DFT results

1. amorphous 1:3:6 indium-gallium-zinc oxide, non-defective: r²SCAN ΔSCF (remark: such values missed their lab check; a learned potential made the glass) change in mean BE(O 1s) − BE(Ga 2p), quenched minus crystalline β-Ga$_2$O$_3$, mean of 8 quenched samples -0.20 eV, Δ⟨E$_B$(O 1s) − E$_B$(Ga 2p)⟩ relative to crystalline β-Ga$_2$O$_3$, minimum of 8 quenched samples -0.28 eV, maximum over 8 quenched samples of the change in the average O 1s minus Ga 2p binding-energy separation relative to crystalline β-Ga$_2$O$_3$ -0.13 eV, between-sample variability (1 s.d.) of the shift in the mean O 1s binding energy referenced to Ga 2p, for 8 quenched samples 0.05 eV, average over 8 quenched samples of the change in the mean O 1s less In 3d binding-energy difference relative to crystalline In$_2$O$_3$ 0.24 eV, change in the average core-level binding-energy difference O 1s minus In 3d from crystalline In$_2$O$_3$, minimum among 8 quenched samples 0.07 eV
2. amorphous Ga-Zn oxide (Ga:Zn = 5:1), defect-free, quenched sample 3: r²SCAN ΔSCF (remark: such values missed their lab check; a learned potential made the glass) change in mean [BE(O 1s) − BE(Ga 2p)] vs. crystalline β-Ga$_2$O$_3$ -0.09 eV, shift in the average binding-energy separation (O 1s minus Zn 2p) with respect to crystalline ZnO -0.05 eV